| Compound | Space group | Theory | Result |
|---|---|---|---|
| CeGdAs | I4/mmm, tetragonal | r2SCAN | site moments (Gd) 7.26 μB; site moments (As) -0.07 μB |
| MnCuZnGa | F-43m, cubic | r2SCAN | site moments (Mn) 3.65 μB; site moments (Zn) -0.03 μB; site moments (Ga) -0.07 μB |
| Ba6IrO | P-31m, trigonal | r²SCAN+rVV10 | site moments (Ir) -0.06 μB |
| Ni6RhCu | Fmmm, orthorhombic | r2SCAN | site moments (Rh) 0.74 μB; site moments (Cu) 0.06 μB |
| GaVMo3S8 | R3m | r2SCAN | site moments (V) 1.16 μB; site moments (Mo) 0.18 μB |
| ZnCrP2O7 | P-1, triclinic | r²SCAN+U | site moments (Cr) 3.10 μB |
| FeRh5Pd2 | I4/mmm | r2SCAN | site moments (Fe) 3.40 μB; site moments (Pd) 0.21 μB |
| K3NiO2 | P41212 | r2SCAN | site moments (Ni) 0.81 μB; site moments (O) 0.09 μB |
| Ni8Au | I4/mmm, tetragonal | r2SCAN | site moments (Au) 0.06 μB |
| LaCo2Ni3 | Cmmm | r2SCAN | site moments (La) -0.16 μB; site moments (Co) 1.87 μB |
| SrCuRuO6 | C2, monoclinic | r2SCAN | site moments (Ru) 0.41 μB |
| AgCoF3 | P-1, triclinic | r²SCAN+U | site moments (Co) 2.63 μB |